First-principles data

orthorhombic sodium aluminum tetrafluoride in Cmcm, orthorhombic was studied in r2SCAN, where its static permittivity equals 6.1.
rhombohedral CdMgO₂ in R3̄m, rhombohedral was studied in r2SCAN, where its net moment equals 0.00 μB/atom.
Within rev-vdW-DF2, tetragonal PdMgK₂F₆ in I4/mmm, tetragonal (no spin) is found to have a volume of 15.0 Å³/atom.
Within a calculation of effective masses (r2SCAN on HSE06's structure, without spin-orbit coupling), GaSnSbO6 in P312 is found to have a mean hole mass of 4.65 mₑ, a density-of-states mass of the electrons of 0.22 mₑ, an electron mass in the lightest direction of 0.22 mₑ, an electron mass in the heaviest direction of 0.23 mₑ, an electrons' distance to the next band at their edge of 5.00 eV and a density-of-states mass of the holes of 25.70 mₑ.